Simulation summary

NaBaHfBiO6 (F-43m, cubic), -1.5% [110] uniaxial strain by DFT-PBE → atomic volume 14.5 A^3/atom
Al4Te2SeS (P3m1, trigonal), under 2 GPa pressure by PBE+D3(BJ) → volume change -5.663 %
Hf5Zr2N7 (C2/m, monoclinic) by DFT-PBE → electronic density of states near the Fermi level (within about 0.4 eV) 0.307 states/eV per atom
HfWCoSi2 (I-4m2, tetragonal), -1.5% isotropic strain within the (001) plane by PET-OMat-S (machine-learned potential) → atomic volume 14.9 A^3/atom
TaMo3S5Se3 (P3m1, trigonal), +3% isotropic strain within the (0001) plane by rev-vdW-DF2 → atomic volume 20.1 A^3/atom
manganese thiogallate (I-4, tetragonal), (110)-layered antiferromagnetic order by DFT-PBEsol → net magnetization 0.00 μB per atom
Li2MnCoAs2 (P-4m2, tetragonal), +1.2% isotropic strain within the (001) plane by DFT-PBE (remark: doubtful) → atomic volume 15.4 A^3/atom
Pb2HfTiO6 (P4mm, tetragonal) by SevenNet-0 (machine-learned potential) → heat of formation -2.48 eV atom⁻¹